At the PBEsol level, FeCu6GeS8 [F-43m, #216] (biaxial ε_∥ = -1.6%, (001) plane) shows a density of 4.621 g/cm³, a mean distance to the nearest neighbour of 2.220 Å, a shortest distance from Fe to its first shell of neighbours of 2.171 Å, a longest distance from Fe to its first shell of neighbours of 2.171 Å and a strain normal to the (001) plane of 2.292 %. At the r2SCAN level, ZnP3 [R-3m, #166] shows a density of 3.814 g/cm³, a mean distance to the nearest neighbour of 2.262 Å, a lattice constant a of 7.111 Å, a lattice constant c of 9.442 Å and a mean distance from the Zn site to its 6 nearest neighbours of 2.623 Å. As measured, CrAgO2 (delafossite type, R-3m) has a density of 6.63 g/cm³. At the PBEsol level, CrAgO2 [P2/m, #10] shows a density of 6.910 g/cm³, a mean distance to the nearest neighbour of 2.004 Å, a lattice constant a of 4.974 Å, a lattice constant b of 2.961 Å, a lattice constant c of 6.447 Å and a β of the conventional cell of 103.8 °. At the PBE level, ScLuSi2O7 [C2, #5] shows a density of 4.739 g/cm³, a mean distance to the nearest neighbour of 1.744 Å, a lattice constant a of 6.697 Å, a lattice constant b of 8.743 Å, a lattice constant c of 4.753 Å and a β of the conventional cell of 102.2 °. At the r2SCAN level, BiNbCaNaO6 [F-43m, #216] shows a density of 5.418 g/cm³, a mean distance to the nearest neighbour of 2.177 Å, a lattice constant a of 8.267 Å and a mean distance from the Ca site to its 12 nearest neighbours of 2.925 Å. At the PBEsol level, Ir3CrSi4 [R3, #146] shows a density of 11.77 g/cm³, a mean distance to the nearest neighbour of 2.370 Å, a lattice constant a of 6.691 Å, a lattice constant c of 8.087 Å and a mean distance from the Ir site to its 13 nearest neighbours of 2.700 Å. In experiments on AlAs (F-43m), the density is 3.72 g/cm³. At the PBE level, B1 AlAs shows a density of 4.526 g/cm³, a mean distance to the nearest neighbour of 2.654 Å, a lattice constant a of 5.308 Å and a mean distance from the Al site to its 6 nearest neighbours of 2.654 Å. In the lab, TiSi (orthorhombic, Pnma) shows a density of 4.32 g/cm³ (theoretical density). At the PBE level, TiSi [Fm-3m, #225] shows a density of 3.818 g/cm³, a mean distance to the nearest neighbour of 2.547 Å, a lattice constant a of 5.093 Å and a mean distance from the Si site to its 6 nearest neighbours of 2.547 Å. At the PBEsol level, V2STe2 [P-6m2, #187] (AFM stacking of FM (0001) layers) shows a density of 6.070 g/cm³ and a mean distance to the nearest neighbour of 2.489 Å. According to PBE, Ru2LaNaO6 [Fm-3m, #225] has a density of 6.327 g/cm³, a mean distance to the nearest neighbour of 2.124 Å, a lattice constant a of 7.846 Å and a mean distance from the Na site to its 12 nearest neighbours of 2.774 Å. At the PBEsol level, AgInO [P4/mmm, #123] shows a density of 7.788 g/cm³, a mean distance to the nearest neighbour of 2.271 Å, a lattice constant a of 3.397 Å, a lattice constant c of 4.411 Å and a mean distance from the Ag site to its 4 nearest neighbours of 2.402 Å. At the r2SCAN level, In3N2Sb [Imm2, #44] shows a density of 6.682 g/cm³, a mean distance to the nearest neighbour of 2.293 Å, a lattice constant a of 3.736 Å, a lattice constant b of 11.74 Å, a lattice constant c of 5.600 Å and a mean distance from the N site to its 4 nearest neighbours of 2.207 Å. According to r2SCAN, SnZnO3 [Pnma, #62] has a density of 6.971 g/cm³, a mean distance to the nearest neighbour of 2.017 Å, a lattice constant a of 5.333 Å, a lattice constant b of 7.822 Å, a lattice constant c of 5.302 Å and a mean distance from the Zn site to its 8 nearest neighbours of 2.405 Å. At the r2SCAN level, SnGeSiSe6 [Cc, #9] shows a density of 4.468 g/cm³, a mean distance to the nearest neighbour of 2.345 Å, a lattice constant a of 13.52 Å, a lattice constant b of 13.63 Å, a lattice constant c of 6.211 Å and a β of the conventional cell of 115.8 °. According to PBEsol, SnGe2SiO8 [Cmm2] has a density of 6.011 g/cm³ and a mean distance to the nearest neighbour of 1.851 Å. At the PBE level, AlGa2N3 [P63mc, #186] shows a density of 5.066 g/cm³, a mean distance to the nearest neighbour of 1.935 Å, a lattice constant a of 3.188 Å, a lattice constant c of 15.53 Å and a mean distance from the Ga site to its 4 nearest neighbours of 1.962 Å. According to PBEsol, ordered Zr0.5Hf0.5Si0.5Ge0.5 [Pmmm, #47] has a density of 8.592 g/cm³, a mean distance to the nearest neighbour of 2.726 Å, a lattice constant a of 3.804 Å, a lattice constant b of 3.905 Å, a lattice constant c of 4.819 Å and a mean distance from the Hf site to its 12 nearest neighbours of 2.966 Å. According to PBE+D3(BJ), InB5N6 [Amm2, #38] has a density of 3.329 g/cm³, a mean distance to the nearest neighbour of 1.496 Å, a lattice constant a of 6.669 Å, a lattice constant b of 2.625 Å, a lattice constant c of 14.41 Å and a mean distance from the In site to its 3 nearest neighbours of 1.894 Å. At the PBE level, TaNbC2 [P-6m2] shows a density of 9.352 g/cm³, a mean distance to the nearest neighbour of 2.149 Å, a lattice constant a of 3.722 Å, a lattice constant c of 4.408 Å and a mean distance from the C site to its 4 nearest neighbours of 2.163 Å. According to PBEsol, MgGeO2 [Pmn21, #31] has a density of 3.429 g/cm³, a mean distance to the nearest neighbour of 1.837 Å, a lattice constant a of 3.311 Å, a lattice constant b of 7.326 Å, a lattice constant c of 5.149 Å and a mean distance from the Ge site to its 4 nearest neighbours of 2.559 Å. According to r2SCAN, Ta2CN [C2/m, #12] has a density of 14.70 g/cm³, a mean distance to the nearest neighbour of 2.195 Å, a lattice constant a of 10.41 Å, a lattice constant b of 3.130 Å, a lattice constant c of 5.470 Å and a β of the conventional cell of 100.3 °. According to PBE, Cd7S2Se5 [Immm] (Immm order with 43% unlike pairs) has a density of 6.467 g/cm³, a mean distance to the nearest neighbour of 2.808 Å, a lattice constant a of 4.005 Å, a lattice constant b of 5.681 Å and a lattice constant c of 28.12 Å. At the PBEsol level, TiSiN2O [Cc] shows a density of 2.828 g/cm³, a mean distance to the nearest neighbour of 1.710 Å, a lattice constant a of 9.543 Å, a lattice constant b of 5.806 Å, a lattice constant c of 5.086 Å and a β of the conventional cell of 90.10 °. According to PBE, CoMgO2 [Cm, #8] (remark: not the ground state) has a density of 3.968 g/cm³, a mean distance to the nearest neighbour of 1.976 Å, a lattice constant a of 10.37 Å, a lattice constant b of 6.551 Å, a lattice constant c of 7.680 Å and a β of the conventional cell of 132.3 °.